Simulation summary

When a Si dangling bond with three O back-bonds plus an added F atom near the interface between SiO2 and Si(001), model 2 (d_int = 2.6 Å (in a-SiO2, from interface #1)) is calculated with HSE06 (remark: one site in one model; the site was built around H, so may be tight; a lower structure may be missing; not checked against measurements), the binding energy (positive if bound) relative to a free F atom (charge 0 before and after) is 6.97 eV, the binding energy (positive if bound) relative to a free F atom (Fermi level at mid-gap of Si) is 6.97 eV and the binding energy (positive if bound) relative to a free F atom (Fermi level at the CBM of Si) is 6.97 eV.
When the gas-phase protolysis Ta((CH3)3CN)(N(CH3)2)3 + (CH3)2NNH2 → Ta(CH3N(CH3)NH)((CH3)3CN)(N(CH3)2)2 + HN(CH3)2 is calculated with ωB97M-V//ωB97X-D3(BJ) (remark: this method missed its lab check on transition metals' reaction enthalpies), the reaction enthalpy at 298 K is -37.6 kJ/mol, the Gibbs energy of reaction at 100 °C and 1 bar is -30.6 kJ/mol, the Gibbs energy of reaction at 200 °C and 1 bar is -29.0 kJ/mol, the Gibbs energy of reaction at 300 °C and 1 bar is -27.6 kJ/mol and the Gibbs energy of reaction at 400 °C and 1 bar is -26.2 kJ/mol.
We ran r²SCAN on an O atom (bonded to 2 In and 1 Zn; 3.29 Å from the defect) at an O vacancy holding two H (charge +2; as one H on metal and a hydroxyl; the missing O was bonded to 4 In; nearest metals In at 2.2 Å, In at 2.2 Å, In at 2.5 Å, Zn at 3.0 Å and In at 3.1 Å) in amorphous oxide with a metal composition of In:Ga:Zn = 2:1:3 (remark: not checked against measurements; a learned potential made the glass; includes a lasting rearrangement of the glass; without the cell's charged background, about 0.2 eV higher per unit of positive charge; with the core hole its sign may differ) and found that its initial-state O 1s binding-energy shift (relative to its element's mean in the defect-free film) is -0.33 eV and its initial-state O 1s binding-energy shift (relative to the same atom without the defect) is 0.12 eV.
We ran RPBE//r²SCAN+rVV10 on the etch step (*Si)2(*SiH)Si(NH2) + HBr(g) → (*Si)(*SiH)SiBr(NH2) + *SiH (HBr breaking the Si-Si back bond) on Si(100)-(2×1), with one NH2 and one H on each dimer, and every NH2 on the same side of the row (1.18 nm² cell) (remark: not checked against measurements) and found that its reaction energy (from the separated reactants to the product, at the best site found) is 0.29 eV.